Simulation summary

crystal	space group	case	theory	calculated band gap [eV]
CsKZrF6	P312	-1.5% biaxial strain in the (10-10) plane	HSEsol	8.9